{"compound": "gaseous BCl3(PMe3)", "system": "name: trichloro(trimethylphosphine)boron", "method": "ωB97M-V//ωB97X-D3(BJ)", "remark": "not checked against measurements", "vertical ionization energy [eV]": 9.69, "adiabatic ionization energy (the cation is in loosely held pieces) [eV]": 8.79}